DFT results

Calculations on a complex of a Li-on-Al substitution and a Mg-on-Al substitution in wurtzite AlN (charge -1, spin 1, about Cs symmetry, nucleus: Al with 4 N at 1.85 to 1.91 Å, 1.85 Å from the atom with the most spin, mean of 2 alike) with HSE06 yield an e²qQ/h of ²⁷Al of 4.40 MHz, an asymmetry parameter of the electric-field-gradient (EFG) tensor of 0.41, a net unpaired spin inside the atomic Voronoi polyhedron of -0.001 electrons, a PAW-sphere s spin population of the atom of -0.003 electrons, a p contribution to the site's PAW-sphere spin magnetisation of -0.005 electrons and a Nd↑ − Nd↓ in the atom's PAW sphere of 0.004 electrons.